Q³ α-cristobalite SiO2(101) surface (4.9 SiOH nm⁻²), band of the O-H stretch of hydrogen-bonded OH bonded to Si (one mode per cell) at the reacting site after the step Hf-O-H* + SiMe3(NMe2) → Hf-O-SiMe3* + HNMe2 (earlier: HfCl4 binds at O-H and loses Cl as HCl, then H2O replaces the grafted group's Cl with OH, releasing HCl (three times)), slab model with a cell area of 1.6 nm² / r2SCAN+rVV10 (remark: such values missed their lab check in r2SCAN+rVV10; the product may have lower forms; rough for a hydrogen-bonded group) / Morse-estimated fundamental ν01: 3177 cm⁻¹
4H-SiC(0001), with one OH on each top Si atom, band of the O-H stretch of hydrogen-bonded OH bonded to Si (the 3rd highest in wavenumber of 3 such; one mode per cell) at the reacting site after the step O-H* + HfCl4 → O-HfCl3* + HCl, 1.0 nm² cell / r2SCAN+rVV10 (remark: an idealized termination; the product may have lower forms; rough for a hydrogen-bonded group) / Morse-estimated fundamental ν01: 3170 cm⁻¹
hydroxylated α-Al2O3(0001) with a bridging OH density of 15.3 nm⁻², band of the O-H stretch of hydrogen-bonded OH bonded to two Al (2 modes per cell) at the reacting site before the step O-H* + HfBr4 → O-HfBr3* + HBr, slab model with a cell area of 1.4 nm² / r2SCAN+rVV10 (remark: such values missed their lab check in r2SCAN+rVV10; rough for a hydrogen-bonded group) / Morse-estimated fundamental ν01: 3374 cm⁻¹